IrSn₂Pb₂ in Pnc2 by rev-vdW-DF2 (remark: doubtful: it includes the strain energy of another functional's geometry) -> formation energy -0.07 eV per atom